Calculated properties

hexagonal TiCrC$_{2}$ [P6$_{3}$/mmc], neutral C vacancy defect ($\mathrm{Vac_{C}}$), 32-atom cell, from the pure elements | HSE06 (remark: doubtful: it includes the strain energy of another functional's geometry) | formation energy: 1.11 eV
Zr3Co8Zn [Cm], neutral Co-on-Zr antisite (next to 12 Co and 4 Zr), 36-atom cell, from the pure elements | r2SCAN+rVV10 (remark: doubtful: it includes the strain energy of another functional's geometry) | formation energy: 0.69 eV
monoclinic SrAg$_{4}$In$_{8}$ [C2/m], neutral In self-interstitial ($\mathrm{In_{i}}$), 26-atom cell, from the pure elements | r2SCAN | formation energy: 1.93 eV
triclinic ZrTi$_{4}$VN$_{6}$ [P1], neutral Ti vacancy defect ($\mathrm{Va_{Ti}}$) (site 4 of 4), 36-atom cell, from the pure elements | mBEEF (remark: doubtful: it includes the strain energy of another functional's geometry) | formation energy: 2.03 eV
orthorhombic SnGe$_{11}$ [C222], neutral Sn on the Ge site ($\mathrm{Sn_{Ge}}$) (site 5 of 5), 24-atom cell, Sn-rich | r2SCAN | formation energy: 0.30 eV
CaLa5S8 [I-4], neutral S interstitial, 28-atom cell, from the pure elements | r2SCAN+SOC (remark: doubtful: it includes the strain energy of another functional's geometry) | formation energy: 0.38 eV
Mg3IrCu2 [P-3m1], neutral Cu-on-Mg antisite (next to 5 Cu and 3 Ir), 48-atom cell, from the pure elements | HSE06 (remark: doubtful: it includes the strain energy of another functional's geometry) | formation energy: 0.79 eV
cubic PtPd$_{6}$Cu [Fm-3m], neutral Cu vacancy defect ($\mathrm{Vac_{Cu}}$), 32-atom cell, from the pure elements | LDA (remark: doubtful: it includes the strain energy of another functional's geometry) | formation energy: 1.63 eV
tetragonal Ba$_{2}$Au$_{4}$Zn$_{3}$Ga [P-4m2], neutral H interstitial ($\mathrm{H_{i}}$), 30-atom cell, from the pure elements | PBEsol | formation energy: 0.06 eV
rhombohedral Pt$_{4}$Ag [R-3m], neutral Ag vacancy defect ($\mathrm{Vac_{Ag}}$), 35-atom cell, Ag-rich | HSE06 (remark: doubtful: it includes the strain energy of another functional's geometry) | formation energy: 0.99 eV
Ga6NP5 [C222], neutral P vacancy (site 2 of 3), 24-atom cell, from the pure elements | SCAN+rVV10 (remark: doubtful: it includes the strain energy of another functional's geometry) | formation energy: 3.21 eV
monoclinic Ca$_{3}$Pt$_{6}$B$_{2}$Si [C2/m], neutral Ca vacancy defect ($\mathrm{Vac_{Ca}}$) (20-fold site), 36-atom cell, from the pure elements | N12 (remark: doubtful: it includes the strain energy of another functional's geometry) | formation energy: 2.19 eV